Compound	Case	Functional	Remark	Result
free pair of neutral zirconium and ruthenium atoms	pair energy minus the sum of the isolated-atom energies, lowest state found	scalar-relativistic CCSD(T)	not checked against measurements	pair potential V(r) at r = 1.8 Å -5.160 eV; pair potential V(r) at r = 2 Å -6.130 eV
an isolated pair of neutral Mo and Cd atoms	lowest electronic state found, relative to the separate atoms	scalar-relativistic MP2	not checked against measurements	pair potential V(r) at r = 1.5 Å 29.93 eV; pair potential V(r) at r = 1.6 Å 20.81 eV; pair potential V(r) at r = 1.8 Å 9.662 eV; pair potential V(r) at r = 2 Å 4.194 eV; pair potential V(r) at r = 2.2 Å 1.571 eV; pair potential V(r) at r = 2.4 Å 0.370 eV
neutral Ir atom interacting with a second neutral Ir atom in vacuum	pair energy minus the sum of the isolated-atom energies, lowest state found	scalar-relativistic MP2	not checked against measurements; lacks spin-orbit coupling, which matters here; less sure, as one determinant describes the pair poorly; far from CCSD(T), as second order isn't enough	pair potential V(r) at r = 2 Å -4.605 eV; pair potential V(r) at r = 2.2 Å -5.663 eV
free pair of neutral magnesium and lanthanum atoms	pair energy minus the sum of the isolated-atom energies, lowest state found	scalar-relativistic r2SCAN	not checked against measurements; r2SCAN's free La atom has a configuration that isn't the lowest in CCSD(T)	pair potential V(r) at r = 0.9 Å 175.5 eV; pair potential V(r) at r = 1 Å 119.9 eV; pair potential V(r) at r = 1.1 Å 85.63 eV; pair potential V(r) at r = 1.2 Å 62.63 eV; pair potential V(r) at r = 1.3 Å 45.53 eV; pair potential V(r) at r = 1.4 Å 32.48 eV
free pair of neutral potassium and vanadium atoms	pair energy minus the sum of the isolated-atom energies, lowest state found	scalar-relativistic PBE0	not checked against measurements	pair potential V(r) at r = 0.5 Å 893.8 eV; pair potential V(r) at r = 0.6 Å 528.6 eV; pair potential V(r) at r = 0.7 Å 314.4 eV; pair potential V(r) at r = 0.8 Å 186.6 eV; pair potential V(r) at r = 0.9 Å 117.9 eV; pair potential V(r) at r = 1 Å 78.98 eV
free pair of neutral sulfur and platinum atoms	pair energy minus the sum of the isolated-atom energies, lowest state found	scalar-relativistic LDA	not checked against measurements	pair potential V(r) at r = 0.7 Å 563.5 eV; pair potential V(r) at r = 0.8 Å 340.9 eV; pair potential V(r) at r = 0.9 Å 205.8 eV
free pair of neutral fluorine and tantalum atoms	pair energy minus the sum of the isolated-atom energies, lowest state found	scalar-relativistic CCSD(T)	not checked against measurements	pair potential V(r) at r = 0.2 Å 10257.9 eV; pair potential V(r) at r = 0.25 Å 6282.7 eV; pair potential V(r) at r = 0.3 Å 4062.6 eV; pair potential V(r) at r = 0.35 Å 2694.7 eV; pair potential V(r) at r = 0.4 Å 1848.4 eV; pair potential V(r) at r = 0.45 Å 1309.5 eV
an isolated pair of neutral Ga and Hf atoms	lowest electronic state found, relative to the separate atoms	scalar-relativistic Hartree-Fock	not checked against measurements; lacks spin-orbit coupling, which matters here	pair potential V(r) at r = 1.6 Å 14.68 eV; pair potential V(r) at r = 1.8 Å 7.030 eV; pair potential V(r) at r = 2 Å 2.859 eV; pair potential V(r) at r = 2.2 Å 0.784 eV; pair potential V(r) at r = 2.4 Å -0.229 eV
an isolated pair of neutral Co and Rb atoms	lowest electronic state found, relative to the separate atoms	scalar-relativistic PBE0	not checked against measurements	pair potential V(r) at r = 0.25 Å 10206.9 eV; pair potential V(r) at r = 0.3 Å 6757.1 eV; pair potential V(r) at r = 0.35 Å 4469.4 eV; pair potential V(r) at r = 0.4 Å 3078.2 eV; pair potential V(r) at r = 0.45 Å 2208.0 eV; pair potential V(r) at r = 0.5 Å 1617.3 eV
free pair of neutral arsenic and molybdenum atoms	pair energy minus the sum of the isolated-atom energies, lowest state found	scalar-relativistic Hartree-Fock	not checked against measurements	pair potential V(r) at r = 0.3 Å 8755.6 eV; pair potential V(r) at r = 0.35 Å 5877.5 eV; pair potential V(r) at r = 0.4 Å 4074.4 eV; pair potential V(r) at r = 0.45 Å 2944.1 eV; pair potential V(r) at r = 0.5 Å 2161.2 eV; pair potential V(r) at r = 0.6 Å 1138.8 eV
an isolated pair of neutral Cr and Ru atoms	lowest electronic state found, relative to the separate atoms	scalar-relativistic PBE0	not checked against measurements	pair potential V(r) at r = 1.2 Å 32.80 eV; pair potential V(r) at r = 1.3 Å 17.47 eV; pair potential V(r) at r = 1.4 Å 8.548 eV; pair potential V(r) at r = 1.5 Å 3.583 eV; pair potential V(r) at r = 1.6 Å 1.001 eV; pair potential V(r) at r = 1.8 Å -0.629 eV
an isolated pair of neutral Cl and Rh atoms	lowest electronic state found, relative to the separate atoms	scalar-relativistic Hartree-Fock	not checked against measurements	pair potential V(r) at r = 0.6 Å 798.1 eV; pair potential V(r) at r = 0.7 Å 485.2 eV; pair potential V(r) at r = 0.8 Å 295.2 eV; pair potential V(r) at r = 0.9 Å 176.8 eV; pair potential V(r) at r = 1 Å 108.1 eV; pair potential V(r) at r = 1.1 Å 67.76 eV
free pair of neutral boron and iridium atoms	pair energy minus the sum of the isolated-atom energies, lowest state found	scalar-relativistic r2SCAN	not checked against measurements; lacks spin-orbit coupling, which matters here	pair potential V(r) at r = 1.3 Å 1.816 eV; pair potential V(r) at r = 1.4 Å -1.821 eV; pair potential V(r) at r = 1.5 Å -3.930 eV
free pair of neutral potassium and thallium atoms	pair energy minus the sum of the isolated-atom energies, lowest state found	scalar-relativistic MP2	not checked against measurements	pair potential V(r) at r = 0.9 Å 274.5 eV
free pair of neutral neon and selenium atoms	pair energy minus the sum of the isolated-atom energies, lowest state found	scalar-relativistic r2SCAN	not checked against measurements	pair potential V(r) at r = 0.15 Å 11265.6 eV; pair potential V(r) at r = 0.2 Å 6530.0 eV; pair potential V(r) at r = 0.25 Å 4167.4 eV; pair potential V(r) at r = 0.3 Å 2738.0 eV; pair potential V(r) at r = 0.35 Å 1858.8 eV; pair potential V(r) at r = 0.4 Å 1301.7 eV
free pair of neutral niobium and rhenium atoms	pair energy minus the sum of the isolated-atom energies, lowest state found	scalar-relativistic CCSD(T)	not checked against measurements; lacks spin-orbit coupling, which matters here	pair potential V(r) at r = 1.6 Å 2.413 eV; pair potential V(r) at r = 1.8 Å -3.921 eV
free pair of neutral gallium and cesium atoms	pair energy minus the sum of the isolated-atom energies, lowest state found	scalar-relativistic PBE0	not checked against measurements	pair potential V(r) at r = 0.7 Å 808.0 eV; pair potential V(r) at r = 0.8 Å 489.7 eV; pair potential V(r) at r = 0.9 Å 300.8 eV; pair potential V(r) at r = 1 Å 190.9 eV; pair potential V(r) at r = 1.1 Å 125.8 eV; pair potential V(r) at r = 1.2 Å 85.29 eV
free pair of neutral helium and tantalum atoms	pair energy minus the sum of the isolated-atom energies, lowest state found	scalar-relativistic CCSD(T)	not checked against measurements	pair potential V(r) at r = 0.35 Å 662.7 eV; pair potential V(r) at r = 0.4 Å 468.4 eV; pair potential V(r) at r = 0.45 Å 337.9 eV; pair potential V(r) at r = 0.5 Å 247.9 eV
an isolated pair of neutral Mn and Ru atoms	lowest electronic state found, relative to the separate atoms	scalar-relativistic Hartree-Fock	not checked against measurements	pair potential V(r) at r = 0.25 Å 11178.1 eV; pair potential V(r) at r = 0.3 Å 7247.1 eV; pair potential V(r) at r = 0.35 Å 4853.8 eV; pair potential V(r) at r = 0.4 Å 3386.9 eV; pair potential V(r) at r = 0.45 Å 2423.6 eV; pair potential V(r) at r = 0.5 Å 1778.0 eV
free pair of neutral rubidium and cesium atoms	pair energy minus the sum of the isolated-atom energies, lowest state found	scalar-relativistic PBE0	not checked against measurements	pair potential V(r) at r = 1.4 Å 71.06 eV; pair potential V(r) at r = 1.5 Å 52.39 eV; pair potential V(r) at r = 1.6 Å 38.32 eV; pair potential V(r) at r = 1.8 Å 20.72 eV; pair potential V(r) at r = 2 Å 11.34 eV; pair potential V(r) at r = 2.2 Å 6.238 eV
free pair of neutral indium and cesium atoms	pair energy minus the sum of the isolated-atom energies, lowest state found	scalar-relativistic r2SCAN	not checked against measurements	pair potential V(r) at r = 0.8 Å 760.2 eV; pair potential V(r) at r = 0.9 Å 483.7 eV; pair potential V(r) at r = 1 Å 308.3 eV; pair potential V(r) at r = 1.1 Å 200.4 eV; pair potential V(r) at r = 1.2 Å 133.6 eV; pair potential V(r) at r = 1.3 Å 91.22 eV
neutral Sn atom interacting with a second neutral Sn atom in vacuum	pair energy minus the sum of the isolated-atom energies, lowest state found	scalar-relativistic Hartree-Fock	not checked against measurements	pair potential V(r) at r = 2.4 Å -0.165 eV
free pair of neutral neon and titanium atoms	pair energy minus the sum of the isolated-atom energies, lowest state found	scalar-relativistic Hartree-Fock	not checked against measurements	pair potential V(r) at r = 0.9 Å 71.23 eV; pair potential V(r) at r = 1 Å 48.97 eV; pair potential V(r) at r = 1.1 Å 33.24 eV; pair potential V(r) at r = 1.2 Å 22.18 eV; pair potential V(r) at r = 1.3 Å 14.72 eV; pair potential V(r) at r = 1.4 Å 9.670 eV
free pair of neutral sulfur and chromium atoms	pair energy minus the sum of the isolated-atom energies, lowest state found	scalar-relativistic ωB97M-V	not checked against measurements	pair potential V(r) at r = 0.5 Å 803.7 eV; pair potential V(r) at r = 0.6 Å 473.7 eV; pair potential V(r) at r = 0.7 Å 290.3 eV; pair potential V(r) at r = 0.8 Å 173.9 eV; pair potential V(r) at r = 0.9 Å 104.0 eV; pair potential V(r) at r = 1 Å 63.84 eV
free pair of neutral hydrogen and gold atoms	pair energy minus the sum of the isolated-atom energies, lowest state found	scalar-relativistic CCSD(T)	not checked against measurements	pair potential V(r) at r = 1.3 Å -2.572 eV
free pair of neutral lanthanum and platinum atoms	pair energy minus the sum of the isolated-atom energies, lowest state found	scalar-relativistic LDA	not checked against measurements; lacks spin-orbit coupling, which matters here	pair potential V(r) at r = 2 Å -6.328 eV; pair potential V(r) at r = 2.2 Å -7.759 eV
free pair of neutral copper and gallium atoms	pair energy minus the sum of the isolated-atom energies, lowest state found	scalar-relativistic r2SCAN	not checked against measurements	pair potential V(r) at r = 2 Å -1.915 eV
free pair of neutral palladium and tungsten atoms	pair energy minus the sum of the isolated-atom energies, lowest state found	scalar-relativistic Hartree-Fock	not checked against measurements	pair potential V(r) at r = 0.9 Å 396.5 eV; pair potential V(r) at r = 1 Å 239.4 eV
free pair of neutral oxygen and germanium atoms	pair energy minus the sum of the isolated-atom energies, lowest state found	scalar-relativistic MP2	not checked against measurements	pair potential V(r) at r = 0.15 Å 8666.6 eV; pair potential V(r) at r = 0.2 Å 4935.1 eV; pair potential V(r) at r = 0.25 Å 3123.1 eV; pair potential V(r) at r = 0.3 Å 2114.8 eV; pair potential V(r) at r = 0.35 Å 1431.8 eV; pair potential V(r) at r = 0.4 Å 988.4 eV
an isolated pair of neutral Na and Tc atoms	lowest electronic state found, relative to the separate atoms	scalar-relativistic Hartree-Fock	not checked against measurements	pair potential V(r) at r = 1.8 Å 5.244 eV; pair potential V(r) at r = 2 Å 3.041 eV; pair potential V(r) at r = 2.2 Å 1.869 eV; pair potential V(r) at r = 2.4 Å 1.216 eV
an isolated pair of neutral Si and Re atoms	lowest electronic state found, relative to the separate atoms	scalar-relativistic Hartree-Fock	not checked against measurements; lacks spin-orbit coupling, which matters here	pair potential V(r) at r = 1.5 Å 14.34 eV; pair potential V(r) at r = 1.6 Å 8.970 eV; pair potential V(r) at r = 1.8 Å 3.075 eV; pair potential V(r) at r = 2 Å 0.324 eV
free pair of neutral scandium and palladium atoms	pair energy minus the sum of the isolated-atom energies, lowest state found	scalar-relativistic MP2	not checked against measurements; far from CCSD(T), as second order isn't enough	pair potential V(r) at r = 1.4 Å 12.94 eV